Simulation summary

orthorhombic Ge2SiC (Pmn21, No. 31), (100) face, 6.2 Å film by PBEsol → specific surface energy 1.35 J m-2
SrCaTi2O6 (I-42m), (100) surface, 10.9 Å film by r2SCAN → specific surface energy 1.10 J m-2